Calculated properties

crystal & symmetry & system & method & remark & formation energy [eV per atom] & lab value \\
\hline
SnGeSiO6 & P2, monoclinic & - & r2SCAN+rVV10 & doubtful: it includes the strain energy of another functional's geometry & -2.07 & - \\
Na2TeO4 & Fddd, orthorhombic & - & r2SCAN & doubtful: it includes the strain energy of another functional's geometry & -1.51 & Na2TeO4 (phase not stated): formation enthalpy -1309 kJ/mol, or -1.938 eV/atom \\
Co6HgSn & R-3m, rhombohedral & - & PBEsol & - & 0.25 & - \\
Ba3HfTi2O9 & Amm2, orthorhombic & - & MACE-MPA-0 (machine-learned potential) & - & -3.32 & - \\
Hf2CN & C2/m, monoclinic & C2/m ordering & optB88-vdW & doubtful: it includes the strain energy of another functional's geometry & -1.40 & - \\
ordered Si0.5Sn0.5 & Pm-3m, cubic & - & PBEsol & - & 0.38 & - \\
Sr2ZrSi2O8 & P4bm & - & PBE & - & -2.98 & - \\
ordered Mg0.25Cd0.25Zn0.5O & P1, triclinic & P1-ordered, unlike-pair fraction 47% & SevenNet-l3i5 (machine-learned potential) & - & -1.61 & - \\
Hf3TaC4 & Pm-3m, cubic & - & PBE & - & -0.93 & - \\
Ta3Nb3C2N & P3, trigonal & - & PBE & doubtful: it includes the strain energy of another functional's geometry & -0.72 & - \\
HfCoNiSi2 & F222, orthorhombic & F222 ordering & PBE & - & -0.74 & - \\
polar orthorhombic ZrO2 & - & - & LDA & doubtful: it includes the strain energy of another functional's geometry & -3.82 & ZrO2 (phase not stated): formation enthalpy -1097 kJ/mol (298 K) \\
InGe2TaTe8 & Cm, monoclinic & - & rev-vdW-DF2 & - & -0.12 & - \\
Sc2TiNbAg4 & Pmm2 & - & PBEsol & - & 0.01 & - \\
Mg2Cd2HgS5 & P3m1 & - & PET-OMat-S (machine-learned potential) & - & -0.85 & - \\
TiCo6Ge3Si3 & P3m1 & - & LDA & doubtful: it includes the strain energy of another functional's geometry & -0.51 & - \\